r2SCAN+rVV10 run on orthorhombic LaNdTe3 [Pnma] finished: calculated density = 6.60 g/cm³, signed distance to the hull of all other phases (positive above) = 4 meV atom⁻¹
r2SCAN+rVV10 run on monoclinic Al4SiO8 [C2/m] finished: calculated density = 3.57 g/cm³, signed distance to the hull of all other phases (positive above) = 67 meV atom⁻¹, atomisation energy per atom = 6.51 eV/atom [experimental value: Al4SiO8 (mullite, Pbam): density = 3.096 g/cm³ (single crystal, 298 K)]
DFT-r2SCAN run on rhombohedral GaGeO2 [R3m] finished: calculated density = 5.92 g/cm³, signed distance to the hull of all other phases (positive above) = 182 meV atom⁻¹, atomisation energy per atom = 4.56 eV/atom, total density of states (TDOS) at EF = 0.10 per eV per atom
DFT-r2SCAN run on cubic magnesium peroxide (MgO2) [Pa-3] finished: calculated density = 3.31 g/cm³, signed distance to the hull of all other phases (positive above) = 121 meV atom⁻¹, atomisation energy per atom = 4.33 eV/atom [experimental value: density = 3.3 g/cm³, cohesive energy = 303.6 kcal/mol (single crystal, atomization enthalpy at 298.15 K)]
DFT-r2SCAN run on Sc5HfN4 [C2/m] finished: calculated density = 5.47 g/cm³, signed distance to the hull of all other phases (positive above) = 73 meV atom⁻¹, atomisation energy per atom = 6.25 eV/atom, total density of states (TDOS) at EF = 0.40 per eV per atom
DFT-r2SCAN run on Ca2HgCdSe4 [I-42m] finished: calculated density = 4.58 g/cm³, signed distance to the hull of all other phases (positive above) = 190 meV atom⁻¹, atomisation energy per atom = 3.21 eV/atom
DFT-r2SCAN run on monoclinic SrSn3S4 [Pm] finished: calculated density = 4.65 g/cm³, signed distance to the hull of all other phases (positive above) = 36 meV atom⁻¹, atomisation energy per atom = 3.87 eV/atom
DFT-r2SCAN run on GdScO3 [P63cm] finished: calculated density = 6.04 g/cm³, signed distance to the hull of all other phases (positive above) = 29 meV atom⁻¹, atomisation energy per atom = 7.09 eV/atom [experimental value: GdScO3 (perovskite, Pnma): density = 6.638 g/cm³ (from unit-cell volume)]
DFT-r2SCAN run on tetragonal Rb3MgH5 [I4/mcm] finished: calculated density = 2.48 g/cm³, signed distance to the hull of all other phases (positive above) = 15 meV atom⁻¹, atomisation energy per atom = 2.03 eV/atom
DFT-r2SCAN run on trigonal Cu3InTe4 [P3m1] finished: calculated density = 6.10 g/cm³, signed distance to the hull of all other phases (positive above) = 102 meV atom⁻¹, atomisation energy per atom = 3.02 eV/atom, total density of states (TDOS) at EF = 0.26 per eV per atom
DFT-r2SCAN run on cubic Ti2MoPb [Fm-3m] finished: calculated density = 9.42 g/cm³, signed distance to the hull of all other phases (positive above) = 132 meV atom⁻¹, atomisation energy per atom = 4.48 eV/atom, total density of states (TDOS) at EF = 0.31 per eV per atom
DFT-r2SCAN run on tetragonal Sc4TiN5 [I4/m] finished: calculated density = 4.54 g/cm³, signed distance to the hull of all other phases (positive above) = 7 meV atom⁻¹, atomisation energy per atom = 6.60 eV/atom, total density of states (TDOS) at EF = 0.18 per eV per atom
DFT-r2SCAN run on tetragonal Li3MnO3 [P4_2/mnm] finished: calculated density = 2.98 g/cm³, signed distance to the hull of all other phases (positive above) = 20 meV atom⁻¹, atomisation energy per atom = 4.44 eV/atom
DFT-r2SCAN run on monoclinic TmMg3Au2 [P2_1/c], without spin polarization finished: calculated density = 8.47 g/cm³, total density of states (TDOS) at EF = 0.425 per eV per atom
r2SCAN+U run on rhombohedral BiMg2FeO6 [R3] finished: calculated density = 6.06 g/cm³, signed distance to the hull of all other phases (positive above) = 16 meV atom⁻¹
DFT-r2SCAN run on defect chalcopyrite zinc gallium telluride finished: calculated density = 5.50 g/cm³, signed distance to the hull of all other phases (positive above) = -16 meV atom⁻¹, atomisation energy per atom = 2.78 eV/atom [experimental value: density = 5.67 g/cm³ (defect chalcopyrite, structure assignment uncertain)]
DFT-r2SCAN run on AlSiCN [P3m1] finished: calculated density = 3.25 g/cm³, signed distance to the hull of all other phases (positive above) = 40 meV atom⁻¹, atomisation energy per atom = 6.09 eV/atom
DFT-r2SCAN run on monoclinic Gd3BiO3 [C2/m] finished: calculated density = 8.81 g/cm³, signed distance to the hull of all other phases (positive above) = 8 meV atom⁻¹, atomisation energy per atom = 6.23 eV/atom
DFT-r2SCAN run on NiAs-type CuSn finished: calculated density = 8.14 g/cm³, signed distance to the hull of all other phases (positive above) = 10 meV atom⁻¹, atomisation energy per atom = 3.54 eV/atom, total density of states (TDOS) at EF = 0.31 per eV per atom
DFT-r2SCAN run on rhombohedral Sr3Si9B36C [R3m] finished: calculated density = 3.02 g/cm³, signed distance to the hull of all other phases (positive above) = 13 meV atom⁻¹, atomisation energy per atom = 5.92 eV/atom
DFT-r2SCAN run on orthorhombic lithium beryllium silicate (Li2BeSiO4) [C222_1] finished: calculated density = 2.65 g/cm³, signed distance to the hull of all other phases (positive above) = 7 meV atom⁻¹, atomisation energy per atom = 5.70 eV/atom [experimental value: Li2BeSiO4 (liberite, Pc): density = 2.688 g/cm³]
DFT-r2SCAN run on MgCdSe2 [Pna21] finished: calculated density = 4.46 g/cm³, signed distance to the hull of all other phases (positive above) = 1 meV atom⁻¹, atomisation energy per atom = 3.08 eV/atom
DFT-r2SCAN run on ThCr2Si2-type SrPd2Sb2 [I4/mmm] finished: calculated density = 7.59 g/cm³, signed distance to the hull of all other phases (positive above) = 13 meV atom⁻¹, atomisation energy per atom = 3.82 eV/atom, total density of states (TDOS) at EF = 0.36 per eV per atom
DFT-r2SCAN run on Lu2ZrN2 [Immm] finished: calculated density = 10.00 g/cm³, signed distance to the hull of all other phases (positive above) = 122 meV atom⁻¹, atomisation energy per atom = 6.32 eV/atom, total density of states (TDOS) at EF = 0.48 per eV per atom